First-principles data

When TiAu4 (space group No. 87) is calculated with AM05, the volume is 16.5 Å³ per atom.
When copper manganese tin sulfide (space group No. 82) is calculated with PBEsol (remark: not the ground state), the volume is 19.6 Å³ per atom.